First-principles data

PBEsol ΔSCF on r2SCAN+rVV10 geometries run on Si(100)-(2×1), with one H on each dimer atom, N atom (bonded to 2 H, and to Si of the surface) of intact adsorbed NH2, coverage 0.85 per nm² (remark: not checked against measurements; at best metastable, as a reacted form is lower; a bond of the surface opens) finished: core-level N 1s binding-energy shift (relative to N bonded to 3 H in gaseous NH3) = -2.49 eV